r²SCAN run on Pt2IrSi (space group C2/m, No. 12), without spin polarization finished: density ρ = 17.54 g/cc, atomisation energy per atom = 6.23 eV/atom, DOS(EF) = 0.524 per eV per atom
r²SCAN+U+rVV10 run on ilmenite-type manganese metagermanate finished: density ρ = 5.61 g/cc, energy above the lowest-energy combination of other phases = -18 meV per atom; vs expt.: MnGeO3 (orthopyroxene, Pbca): density = 4.777 g/cm³ (calculated from lattice constants, X-ray diffraction)
r²SCAN+U run on K2MnCl5 (space group P4/mmm) finished: density ρ = 2.22 g/cc, energy above the lowest-energy combination of other phases = 19 meV per atom
r²SCAN run on MgNi2O4 (space group Fd-3m, No. 227) finished: density ρ = 4.95 g/cc, atomisation energy per atom = 4.79 eV/atom, DOS(EF) = 0.53 per eV per atom
r²SCAN run on Ba3Bi5O12 (space group P1, No. 1) finished: density ρ = 8.10 g/cc, atomisation energy per atom = 4.34 eV/atom, DOS(EF) = 0.128 per eV per atom
r²SCAN+U run on Rb3Mn2Pd2F12 (space group Cm, No. 8) finished: density ρ = 4.55 g/cc, energy above the lowest-energy combination of other phases = 45 meV per atom
r²SCAN run on Heusler Ni2HfAl (space group Fm-3m, No. 225) finished: density ρ = 9.72 g/cc, energy above the lowest-energy combination of other phases = 17 meV per atom, atomisation energy per atom = 5.45 eV/atom, DOS(EF) = 0.67 per eV per atom
GGA-PBEsol run on La3AlO (space group Pm-3m, No. 221) finished: density ρ = 6.22 g/cc, DOS(EF) = 0.56 per eV per atom
r²SCAN+U run on SrLuCuFeO5 (space group P4mm, No. 99) finished: density ρ = 6.96 g/cc
r²SCAN run on VNi2Be (space group P4/mmm, No. 123) finished: density ρ = 7.28 g/cc, atomisation energy per atom = 4.78 eV/atom, DOS(EF) = 0.575 per eV per atom
r²SCAN+rVV10 run on NbTc2Sb (space group Fm-3m, No. 225) finished: density ρ = 10.60 g/cc, energy above the lowest-energy combination of other phases = -38 meV per atom, atomisation energy per atom = 5.99 eV/atom, DOS(EF) = 0.13 per eV per atom
r²SCAN run on BaSn4AsTe4 (space group R-3m, No. 166) finished: density ρ = 6.12 g/cc, energy above the lowest-energy combination of other phases = 94 meV per atom, atomisation energy per atom = 3.21 eV/atom, DOS(EF) = 0.34 per eV per atom
GGA-PBE run on MgBeB2C (space group Pnma, No. 62) finished: density ρ = 2.47 g/cc, energy above the lowest-energy combination of other phases = 121 meV per atom, atomisation energy per atom = 5.16 eV/atom
GGA-PBE run on BaCaSn (space group Pnma, No. 62) finished: density ρ = 4.26 g/cc, energy above the lowest-energy combination of other phases = -49 meV per atom, atomisation energy per atom = 3.01 eV/atom
r²SCAN+rVV10 run on FeH(OH)F2·H2O (space group C2/m, No. 12) finished: density ρ = 2.73 g/cc, energy above the lowest-energy combination of other phases = 39 meV per atom, atomisation energy per atom = 3.89 eV/atom
r²SCAN+U run on sodium nickel dioxide (NaNiO2) (space group P21/c, No. 14) finished: density ρ = 4.80 g/cc, energy above the lowest-energy combination of other phases = 8 meV per atom; vs expt.: NaNiO2 (monoclinic low-temperature form, C2/m): density = 4.72 g/cm³